Compound	Space group	System	Method	Remark	Minimum eigenvalue of ΔP_ij = P_ij(saddle) − ⟨P_ij(ground state)⟩, averaged over orientations, P being the elastic dipole tensor (positive for expansion) [eV]	Intermediate principal component of the activation elastic dipole, saddle point minus orientation-averaged ground state (positive if it expands the crystal) [eV]	Maximum eigenvalue of the elastic dipole difference P_saddle − ⟨P_gs⟩, with ⟨ ⟩ the average over orientations (positive = expansive) [eV]
4H-silicon carbide	-	Mn diffusing interstitially, path: the lowest for long-range travel within one plane, charge +2	r²SCAN	the supercell may bias an open shell's anisotropy; not checked against measurements	-5.0	0.1	13.8
diamond cubic Si	Fd-3m	He migration by the interstitial mechanism, path: the lowest for long-range travel, charge 0	r²SCAN	this method missed its lab check	-3.1	3.2	3.2
tungsten	-	vacancy-mediated W self-diffusion, path: a nearest-neighbour hop	GGA-PBEsol	this method missed its lab check	-5.0	4.3	4.3
bcc tantalum metal	-	H diffusing interstitially, path: the lowest for long-range travel	RPBE	the same calculation in PBEsol missed its lab check	-1.3	0.5	1.4
ferroelectric orthorhombic hafnia	-	He diffusing interstitially, path: the lowest for long-range travel along one line, charge 0	HSE	a rival form or path lies close; not checked against measurements	-1.8	6.0	16.0
copper	-	Cu-vacancy-assisted migration of Cu-site Co, path: the lowest for long-range travel	GGA-PBEsol	a rival form or path lies close; this method missed its lab check	-0.4	0.2	6.9
bixbyite In2O3	Ia-3	S migration by the interstitial mechanism, path: the lowest for long-range travel, charge +2	GGA-PBEsol	a rival form or path lies close; not checked against measurements	-6.8	-5.6	10.3
θ-aluminum oxide	C2/m, monoclinic	Al-vacancy-assisted migration of Al-site Si, path: the lowest for long-range travel along one line, charge -2	HSE	a rival form or path lies close; not checked against measurements	-8.0	-3.1	17.5
rutile SnO2	P42/mnm	Ga migration by the interstitial mechanism, path: the lowest for long-range travel along one line, charge +3	r²SCAN	not checked against measurements	2.5	2.5	4.3
molybdenum	-	Mo-vacancy-assisted migration of Mo-site Pd, path: the lowest for long-range travel	GGA-PBEsol	this method missed its lab check	-4.3	1.2	4.0
anatase titania	I41/amd, tetragonal	Mg diffusing interstitially, path: the lowest for long-range travel, charge +2	HSE	not checked against measurements	-7.6	3.9	7.4
IGZO	P2/m, monoclinic	Pt diffusing interstitially, with its cations ordered, path: the lowest for long-range travel along one line, charge +2	HSE	a rival form or path lies close; not checked against measurements	-4.9	3.2	6.8
zinc-blende InP	F-43m	Mg migration by the interstitial mechanism, path: the lowest for long-range travel, charge +2	HSE	the same calculation in r2SCAN missed its lab check	-1.4	1.9	1.9
rutile GeO2	P42/mnm	Si migration by the vacancy mechanism, path: the lowest for long-range travel along one line, on Ge's site, paired with a vacancy of Ge, charge -4	r²SCAN	a rival form or path lies close; not checked against measurements	-3.6	7.5	22.0
MnP-type nickel monosilicide	-	Si-vacancy-assisted migration of Si-site P, path: the lowest for long-range travel	RPBE	a rival form or path lies close; not checked against measurements	2.0	6.1	8.0
aluminum	-	Al-vacancy-assisted migration of Al-site Nb, path: the lowest for long-range travel	r²SCAN	the same calculation in PBEsol missed its lab check	-4.9	-2.5	6.4
CuAu-type In0.5Ga0.5As	-	Na diffusing interstitially, an ordered alloy, path: the lowest for long-range travel within one plane, charge +1	HSE	a rival form or path lies close; not checked against measurements	-3.1	3.2	4.0
germanium	-	Pt diffusing interstitially, path: the lowest for long-range travel, charge 0	HSE	the same calculation in r2SCAN missed its lab check	-3.6	-1.0	1.2
c-boron nitride	-	Ru diffusing interstitially, path: the lowest for long-range travel, charge +1	r²SCAN	a rival form or path lies close; not checked against measurements	-27.4	2.1	13.7
beta-Ga2O3	C2/m	Mg migration by the vacancy mechanism, path: the lowest for long-range travel along one line, on Ga's site, paired with a vacancy of Ga, charge -4	HSE	the pair may not be bound; a rival form or path lies close; not checked against measurements	-10.5	-0.8	3.1
monoclinic ZrO2	P21/c	S migration by the vacancy mechanism, path: the lowest for long-range travel within one plane, on O's site, paired with a vacancy of O, charge +2	r²SCAN	a rival form or path lies close; not checked against measurements	-0.9	4.4	11.3
ordered Hf0.5Zr0.5O2	Pc, monoclinic	Zn diffusing interstitially, an ordered alloy, path: the lowest for long-range travel along one line, charge 0	HSE	a rival form or path lies close; not checked against measurements	0.0	3.8	12.9
β-silicon nitride	-	In diffusing interstitially, path: the lowest for long-range travel along one line, charge +1	HSE	not checked against measurements	-0.5	0.2	0.2
hcp titanium	-	Ti-vacancy-assisted migration of Ti-site W, path: the lowest for long-range travel within one plane	GGA-PBEsol	a rival form or path lies close; this method missed its lab check	-5.9	-3.3	4.8